{"formula": "tetragonal intermetallic MnNi9Ga2", "sg": "P4/mmm", "xc": "r2SCAN", "bulk modulus B0 [GPa]": 195}
{"formula": "tetragonal intermetallic TaMo8", "sg": "I4/mmm", "xc": "r2SCAN", "bulk modulus B0 [GPa]": 266}
{"formula": "tetragonal ordered Mg0.5Cd0.5S", "sg": "P-4m2", "xc": "r2SCAN", "bulk modulus B0 [GPa]": 60}
{"formula": "tetragonal intermetallic Ta2Pd3", "sg": "I4/mmm", "xc": "r2SCAN", "bulk modulus B0 [GPa]": 206}
{"formula": "AlHf3N2", "sg": "P63/mmc", "xc": "PBEsol", "bulk modulus B0 [GPa]": 192}
{"formula": "tau-MnAl", "sg": "P4/mmm", "xc": "r2SCAN", "bulk modulus B0 [GPa]": 97}
{"formula": "cubic intermetallic Mg3Pt2Ga", "sg": "Fd-3m", "xc": "r2SCAN", "bulk modulus B0 [GPa]": 106}
{"formula": "monoclinic palladium ruthenium oxide PdRu11O48", "sg": "C2", "xc": "r²SCAN+rVV10", "bulk modulus B0 [GPa]": 17}
{"formula": "trigonal AgBi4Te6I", "sg": "P3m1", "case": "spin-restricted", "xc": "r²SCAN+D4", "bulk modulus B0 [GPa]": 25}
{"formula": "triclinic silver platinum tin sulfide AgPt8Sn7S8", "sg": "P1", "xc": "r2SCAN", "bulk modulus B0 [GPa]": 125}
{"formula": "tetragonal magnesium mercury cobalt sulfide Mg4Hg11CoS16", "sg": "I-42m", "xc": "r²SCAN+rVV10", "bulk modulus B0 [GPa]": 62}
{"formula": "cubic intermetallic FeNi7", "sg": "Fm-3m", "xc": "r2SCAN", "bulk modulus B0 [GPa]": 215}
{"formula": "monoclinic Sc3SbS", "sg": "C2/c", "xc": "r²SCAN+rVV10", "bulk modulus B0 [GPa]": 78}
{"formula": "hexagonal zinc titanium nitride ZnTi3N2", "sg": "P63/mmc", "xc": "r2SCAN", "bulk modulus B0 [GPa]": 176}
{"formula": "tetragonal intermetallic In4PbBi3", "sg": "I4/mcm", "xc": "r²SCAN+rVV10", "bulk modulus B0 [GPa]": 46}
{"formula": "MgBeGe2As4", "sg": "I-4", "xc": "r2SCAN", "bulk modulus B0 [GPa]": 67}
{"formula": "rhombohedral samarium cobalt chloride Sm2Co2Cl", "sg": "R-3m", "xc": "r2SCAN", "bulk modulus B0 [GPa]": 56}
{"formula": "high-pressure orthorhombic iron tetraphosphide", "xc": "r2SCAN", "bulk modulus B0 [GPa]": 147}
{"formula": "telluropalladinite (Pd9Te4)", "xc": "r2SCAN", "bulk modulus B0 [GPa]": 108}
{"formula": "tetragonal ordered Cd0.25Zn0.75Se", "sg": "I-42m", "xc": "r²SCAN+rVV10", "bulk modulus B0 [GPa]": 64}
{"formula": "tetragonal lithium palladium arsenide LiPd6As", "sg": "P4/mmm", "xc": "r2SCAN", "bulk modulus B0 [GPa]": 147}
{"formula": "orthorhombic calcium platinum oxide CaPt3O6", "sg": "Cmmm", "xc": "r²SCAN+rVV10", "bulk modulus B0 [GPa]": 214}
{"formula": "orthorhombic calcium iron oxide CaFe4O6", "sg": "Cmcm", "xc": "r2SCAN", "bulk modulus B0 [GPa]": 180}
{"formula": "triclinic barium vanadium tungsten oxide Ba7VW8O32", "sg": "P1", "xc": "r2SCAN", "bulk modulus B0 [GPa]": 58}